Computed values

| Crystal | Symmetry | System | Method | Remark | Result |
|---|---|---|---|---|---|
| scandium vanadate (ScVO₄) | P2/c | (010) facet, slab thickness = 5.2 Å | hybrid DFT (HSE06) | - | CBM depth below vacuum 4.30 eV |
| Ga₆PAs₅ | Cm | (010) facet, slab thickness = 6.0 Å | PBEsol+D3(BJ) | - | calculated band gap Eg 0.29 eV |
| NiCuSrF₆ | C2 | (100) facet, slab thickness = 5.4 Å | hybrid DFT (HSE06) | doubtful: two programs disagree under PBEsol | magnetic moment 0.33 μB per atom |
| Sn₃Ni₂RhLa₃ | - | (101̄0) surface slab, ~13 Å thick, indexed on the ordered crystal's axes | hybrid DFT (HSE06) | - | work function Φ 2.70 eV |
| SmRu2Ge2 | I4/mmm | (100) surface, 4.2 Å film | PET-OMat-S (machine-learned potential) | - | surface energy γ 1.65 J m⁻² |
| uranium diboride (UB₂) | P6/mmm | neutral O interstitial (Oᵢ), 36-atom simulation cell, U-rich chemical potentials | rMS-RPBEl | doubtful: it includes the strain energy of another functional's geometry | formation energy 0.24 eV |
| strontium stannate (SrSnO₃) | Cmcm | Bi replacing Sn (BiSn), substituted fraction x = 1/6 | SevenNet-l3i5+D3(BJ) (machine-learned potential) | - | substitution energy 2.34 eV |
| Ga₅In₃Sb₈ | P4̄m2 | - | hybrid DFT (HSE06) | - | calculated maximum gap around the Fermi energy 0.399 eV; calculated HOMO-LUMO energy gap ΔEHL 0.399 eV |
| LaRhSi | P213 | - | DFT (r2SCAN) | - | formation energy -1.06 eV per atom |
| Au₂Co₄Mn₂N | I4/mmm | - | PBEsol+DMFT | - | calculated band gap Eg 0.00 eV |
| SnAl₆In₂Sb₇ | C2 | closely spaced dopants | DFT-PBEsol | - | pair binding energy (negative = bound) -0.012 eV |
| Ga₂Sc₂La | I4/mmm | - | DFT-PBEsol | - | D(E) averaged from about 0.2 eV below to about 0.2 eV above EF 0.868 states/eV per atom; modulus of rigidity (Hill average) 37.11 GPa; E_Hill 94.20 GPa; elastic constant C11 91.68 GPa; elastic constant C12 57.41 GPa; elastic constant C13 47.44 GPa |
| AsTe₂ | P3̄m1 | (112̄0) facet, slab thickness = 14.5 Å | DFT-PBEsol | - | D(E) averaged from about 0.2 eV below to about 0.2 eV above EF 0.544 states/eV per atom |
| Ni₄Pt₂Co | C2/m | (100) facet, slab thickness = 8.4 Å | DFT-PBEsol | - | D(E) averaged from about 0.2 eV below to about 0.2 eV above EF 1.523 states/eV per atom; spin polarisation of the electronic states near the Fermi level -72.93 %; maximum spin magnetic moment on a single atom 1.935 Bohr magnetons |
| Cd3ZnS4 | P3m1 | neutral S vacancy (site 2 of 8), 48-atom cell, from the pure elements | OFR2 | doubtful: it includes the strain energy of another functional's geometry | formation energy 2.77 eV |
| Rh₅NbMg₄ | P4/mmm | (101) facet, slab thickness = 12.2 Å | HSE12 | doubtful: it includes the strain energy of another functional's geometry | surface energy γ 2.03 J m⁻² |
| CuMgNaF₆ | P312 | - | r²SCAN+rVV10 | - | cell volume per atom 11.9 Å^3/atom |
| ZnSrCl₄ | I4₁/a | - | MS0 | - | cell volume per atom 25.8 Å^3/atom |
| InGaAl2N4 | Amm2 | neutral In-on-Ga antisite, 32-atom cell, from the pure elements | DFT (r2SCAN) | - | formation energy 1.10 eV |
| HfTeHI | R3m | neutral I-on-Te antisite, 28-atom cell | r²SCAN+D3(BJ) | - | average outward displacement of the defect's nearest neighbors 0.007 Å; maximum host-atom displacement Δr_max 0.052 Å |
| In₇P₅As₂ | I4̄m2 | Zn replacing In (ZnIn) (site 2 of 4), substituted fraction x = 1/14 | hybrid DFT (HSE06) | doubtful: it includes the strain energy of another functional's geometry | substitution energy 1.00 eV |
| kotulskite (palladium monotelluride) | P6₃/mmc | - | hybrid DFT (HSE06) | - | D(E) averaged from about 0.4 eV below to about 0.4 eV above EF 0.413 states/eV per atom |
| Ca2LaIr | Pnma | - | PET-MAD-S 1.6 (machine-learned potential) | - | cell volume per atom 30.0 Å^3/atom |
| Ga₃N₂P | R3 | - | GW (G0W0 from HSE06) | - | calculated maximum gap around the Fermi energy 1.335 eV; calculated HOMO-LUMO energy gap ΔEHL 1.335 eV |